Computed values

1. bare Cu(100) slab, reaction Ru(EtCp)2 → C14H17Ru* + H* (by C-H scission; Ru(EtCp)2 = bis(ethylcyclopentadienyl)ruthenium), 1.01 nm² supercell: rev-vdW-DF2//r²SCAN+rVV10 (remark: not checked against measurements) reaction energy before product desorption, relative to the separated reactants -0.58 eV
2. amorphous HfO2 with 6.7 OH/nm², reaction O-H* + SiH3(nBu) → O-SiH2(nBu)* + H2 (SiH3(nBu) = butylsilane), 1.19 nm² supercell: optB88-vdW//r²SCAN+rVV10 (remark: not checked against measurements; one patch of a glass that a learned potential made) reaction energy before product desorption, relative to the separated reactants -1.45 eV, overall reaction energy, separated reactants to separated products -1.36 eV, ΔE_r for non-interacting reactants going to non-interacting products, with the surface annealed -1.54 eV, gaseous product desorption energy 0.10 eV
3. W(110), with half a layer of O in threefold hollows (2×1), reaction RuCp2 → Ru(C5H5)* + C5H5* (RuCp2 = bis(cyclopentadienyl)ruthenium), 1.13 nm² cell: r²SCAN+rVV10 (remark: not checked against measurements) ΔE_rxn (separated reactants → adsorbed products, surface annealed) -0.60 eV
4. amorphous Al2O3 with 7.2 OH/nm², reaction GaCl3 → GaCl2* + Cl* at a full inhibitor layer of aniline (bound by aniline + OH* → C6H6N* + H2O; 4.5 per nm²), 1.11 nm² supercell: HSE06-D3(BJ)//r²SCAN+rVV10 (remark: not checked against measurements; in the adsorbed product the ligand only bridges to the surface; one patch of a glass that a learned potential made; the slab has a lower form) reaction energy before product desorption, relative to the separated reactants -0.09 eV
5. dried amorphous SiO2 surface exposing strained Si sites (free OH density 1.4 nm⁻²), reaction [C2H6N]* + Ru(EtCp)2 → EtCp* + [C2H6N]Ru(EtCp) (Ru(EtCp)2 = bis(ethylcyclopentadienyl)ruthenium) at a full inhibitor layer of (dimethylamino)trimethylsilane (bound by SiMe3(NMe2) → SiC3H9* + C2H6N*; 0.7 per nm²), 1.45 nm² supercell: r²SCAN+rVV10 (remark: not checked against measurements; one patch of a glass that a learned potential made; the slab has a lower form) reaction energy before product desorption, relative to the separated reactants 2.12 eV, overall reaction energy, separated reactants to separated products 3.10 eV
6. TiN(111) with NH adsorbed at full coverage in the would-be N positions of the next layer, reaction N-H* + Hf(OtBu)4 → N-Hf(OtBu)3* + tBuOH (Hf(OtBu)4 = tetrakis(tert-butoxo)hafnium), 1.47 nm² supercell: RPBE//r²SCAN+rVV10 (remark: not checked against measurements; the gaseous product is hardly bound there) reaction energy before product desorption, relative to the separated reactants 3.17 eV
7. bare Ru(0001) slab, reaction Ru(tmm)(CO)3 → C7H5O3Ru* + H* (by C-H scission; Ru(tmm)(CO)3 = tricarbonyl(trimethylenemethane)ruthenium) at a full inhibitor layer of butylamine (bound by BuNH2 → C4H10N* + ½ H2; 2.5 per nm²), 1.57 nm² supercell: rev-vdW-DF2//r²SCAN+rVV10 (remark: not checked against measurements; the inhibitors move aside, over an unknown barrier) reaction energy before product desorption, relative to the separated reactants -0.39 eV
8. amorphous MoO3 with 4.1 OH/nm² (model of the native oxide on Mo), reaction O-H* + MoO2Cl2 → O-MoO2Cl* + HCl at a full inhibitor layer of pyridine (bound by pyridine → C5H4N* + H*; 2.0 per nm²), less one molecule per cell,, 1.46 nm² supercell: HSE06-D3(BJ)//r²SCAN+rVV10 (remark: not checked against measurements; one patch of a glass that a learned potential made) overall reaction energy, separated reactants to separated products -0.46 eV
9. OH-terminated wz-CoO(0001), 5.7 bridge-bonded OH per nm², a model for cobalt's native oxide, reaction Ru(acac)2(CO)2 → Ru(acac)(CO)2* + acac* (Ru(acac)2(CO)2 = bis(acetylacetonato)dicarbonylruthenium), 1.40 nm² supercell: optB88-vdW//r²SCAN+rVV10 (remark: not checked against measurements; this method nearly closes the oxide's gap) ΔE_rxn (separated reactants → adsorbed products, surface annealed) -1.42 eV